Calculated properties

Q: What does r2SCAN meta-GGA give for Li₂Nb₄O₁₁ [R3c, No. 161]?
A: The net moment is 0.0 μB/atom.

Q: What does r²SCAN+rVV10 give for CuSe₂Cl [I2₁2₁2₁, No. 24]?
A: The net moment is 0.0 μB/atom.

Task: estimate the r²SCAN+rVV10 result for Cu₂TeBr₆ [R3̄, No. 148].
Answer: net moment 0.0 μB/atom

Task: estimate the r²SCAN+rVV10 result for HfSeS₂ [Pm, No. 6].
Answer: net moment 0.0 μB/atom

Task: estimate the DFT-LDA result for La₇Lu [Fm3̄m, No. 225].
Answer: net moment 0.0 μB/atom

Q: What does r2SCAN meta-GGA give for Zr₄CN₃ [I4/mmm, No. 139]?
A: The net moment is 0.0 μB/atom.

Task: estimate the DFT (PBEsol) result for LuAcS₃ [Pnma, No. 62].
Answer: net moment 0.0 μB/atom

Q: What does r2SCAN meta-GGA give for CuPSe [C2221]?
A: The net moment is 0.0 μB/atom.

Task: estimate the r²SCAN+rVV10 result for Ba3Pt2Bi2I [P63/mmc].
Answer: net moment 0.0 μB/atom

Q: What does r2SCAN meta-GGA give for LiGaF₃ [P3̄1m, No. 162]?
A: The net moment is 0.0 μB/atom.

Task: estimate the r2SCAN meta-GGA result for Y2Rh3Ga [R-3m].
Answer: net moment 0.0 μB/atom

Task: estimate the r²SCAN+rVV10 result for AuPH₂ [I4̄2d, No. 122].
Answer: net moment 0.0 μB/atom

Q: What does r²SCAN+rVV10 give for LuGe₃ [Cmcm, No. 63]?
A: The net moment is 0.0 μB/atom.

Task: estimate the r²SCAN+rVV10 result for BiSbCl₄ [I4, No. 79].
Answer: net moment 0.0 μB/atom

Task: estimate the DFT (PBEsol) result for Rb3AsSe4 [R3c].
Answer: net moment 0.0 μB/atom

Task: estimate the r2SCAN meta-GGA result for La2Cu2I [P-6m2].
Answer: net moment 0.0 μB/atom

Task: estimate the r2SCAN meta-GGA result for LaB₂N₂ [Cmmm, No. 65].
Answer: net moment 0.0 μB/atom

Task: estimate the DFT-LDA result for NaSrBiF₆ [P3, No. 143].
Answer: net moment 0.0 μB/atom

Task: estimate the HSE06+D3 result for Cs₃Bi₂Br₉ [P3̄m1, No. 164].
Answer: net moment 0.0 μB/atom

Task: estimate the r2SCAN meta-GGA result for LaScSi₂H₂ [Amm2, No. 38].
Answer: net moment 0.0 μB/atom

Q: What does r2SCAN meta-GGA give for CsNaTiO3 [Cmcm]?
A: The net moment is 0.0 μB/atom.

Q: What does r2SCAN meta-GGA give for B2 RhSi?
A: The net moment is 0.0 μB/atom.

Q: What does r²SCAN+U give for BaNiF₆ [R3̄m, No. 166]?
A: The net moment is 0.0 μB/atom.

Q: What does DFT (PBE) give for Li₅Ru₂Al₄ [R3̄m, No. 166]?
A: The net moment is 0.0 μB/atom.